{"compound": "NbSi", "space_group": "Cmcm, no. 63", "method": "r2SCAN+rVV10", "E_form [eV per atom]": -0.63}
{"compound": "Ni₄Ga₃Ge", "space_group": "R3, no. 146", "method": "r²SCAN", "E_form [eV per atom]": -0.36}
{"compound": "TlGeI₃", "space_group": "Pnma, no. 62", "method": "r2SCAN+rVV10", "E_form [eV per atom]": -0.48}
{"compound": "CsYHgSe₃", "space_group": "Cmcm, no. 63", "method": "r2SCAN+rVV10", "E_form [eV per atom]": -1.46}
{"compound": "PdIn₃", "space_group": "Cmcm, no. 63", "method": "r²SCAN", "E_form [eV per atom]": -0.34}
{"compound": "Mo₁₆FeNi₃₁", "space_group": "Fmm2, no. 42", "method": "r²SCAN", "E_form [eV per atom]": -0.03}
{"compound": "HfTeO5", "space_group": "Cc", "method": "r2SCAN+rVV10", "E_form [eV per atom]": -2.17}
{"compound": "ScCd₃", "space_group": "P6₃/mmc, no. 194", "method": "r2SCAN+rVV10", "E_form [eV per atom]": -0.26}
{"compound": "ScZrP2", "space_group": "R-3m", "method": "r²SCAN", "E_form [eV per atom]": -1.63}
{"compound": "Ga₂AlN₃", "space_group": "Imm2, no. 44", "method": "r2SCAN+rVV10", "E_form [eV per atom]": -1.01}
{"compound": "Y₂InGaGe", "space_group": "Pmc2₁, no. 26", "method": "r²SCAN", "E_form [eV per atom]": -0.81}
{"compound": "Ba8MnNb7O28", "space_group": "Cm", "method": "r²SCAN", "E_form [eV per atom]": -2.98}
{"compound": "AgCuInAlTe₄", "space_group": "I4̄, no. 82", "method": "HSE06+D3", "E_form [eV per atom]": -0.35}
{"compound": "YRh₄Ge₂", "space_group": "Pnma, no. 62", "method": "r²SCAN", "E_form [eV per atom]": -0.79}
{"compound": "ordered MgTe₀.₈S₀.₂", "space_group": "I4̄, no. 82", "method": "r2SCAN+rVV10", "E_form [eV per atom]": -1.14}
{"compound": "SrNi₂Ga₂", "space_group": "I4/mmm, no. 139", "method": "r²SCAN", "E_form [eV per atom]": -0.40}
{"compound": "SrGaSn", "space_group": "P6₃/mmc, no. 194", "method": "r2SCAN+rVV10", "E_form [eV per atom]": -0.65}
{"compound": "Y₁₈Cu₆GeSi₅S₄₂", "space_group": "R3, no. 146", "method": "r2SCANh", "E_form [eV per atom]": -1.80}
{"compound": "calcite-type gallium borate", "method": "r2SCAN+rVV10", "E_form [eV per atom]": -2.40}
{"compound": "GaSn₃Bi", "space_group": "P2₁/m, no. 11", "method": "r2SCAN+rVV10", "E_form [eV per atom]": 0.15}
{"compound": "TbFeSi₂", "space_group": "P2₁/m, no. 11", "method": "r²SCAN", "E_form [eV per atom]": -0.64}
{"compound": "LaB₂O₄Cl", "space_group": "P1̄, no. 2", "method": "r²SCAN", "E_form [eV per atom]": -2.96}
{"compound": "KNaAg₂GeS₄", "space_group": "F222, no. 22", "method": "r2SCAN+rVV10", "E_form [eV per atom]": -0.73}
{"compound": "BaSn", "space_group": "Cmcm", "method": "r²SCAN", "E_form [eV per atom]": -0.85}
{"compound": "Ti8ON3", "space_group": "C2/m", "method": "r²SCAN", "E_form [eV per atom]": -1.58}
{"compound": "ErNi4P2", "space_group": "P42/mnm", "method": "r²SCAN", "E_form [eV per atom]": -0.88}
{"compound": "SrZnAsF", "space_group": "P4/nmm, no. 129", "method": "r²SCAN", "E_form [eV per atom]": -2.12}
{"compound": "Zn₈Ge₇SiTe₈O₄₈", "space_group": "P312, no. 149", "method": "r2SCANh", "E_form [eV per atom]": -1.48}
{"compound": "NbMnIr", "space_group": "Imma, no. 74", "method": "r²SCAN", "E_form [eV per atom]": -0.43}
{"compound": "YSe3", "space_group": "Cmcm", "method": "r2SCAN+D4", "E_form [eV per atom]": -1.36}
{"compound": "Gd₂Zn₁₇", "space_group": "R3̄m, no. 166", "method": "r²SCAN", "E_form [eV per atom]": -0.28}
{"compound": "Al₈As₇N", "space_group": "F4̄3m, no. 216", "method": "r2SCANh", "E_form [eV per atom]": -0.61}